First-principles data

| compound | case | theory | remark | maximum displacement of the host atoms [Å] | host strain energy E$_{strain}$ [eV] |
|---|---|---|---|---|---|
| the transition state for diffusion of C into the Si/Ti-terminated C54-TiSi2(131) surface | axes a < b < c, 1.4 C atoms/nm², between its most stable site on the surface and that up to 2.15 Å deep | rev-vdW-DF2 | the highest saddle may be that of a move along the surface; the saddle leads to a state with a displaced host atom | 1.44 | 1.60 |